Computed values

| crystal | symmetry | theory | density [g/cm³] | mean distance to the nearest neighbour [Å] | lattice constant a [Å] | mean distance from the Rb site to its 8 nearest neighbours [Å] | experiment |
|---|---|---|---|---|---|---|---|
| Rb | Im-3m | DFT (PBE) | 1.558 | 4.909 | 5.668 | 4.909 | density 1.53 g/cm³ (at STP), a = 5.631 Å (bcc) |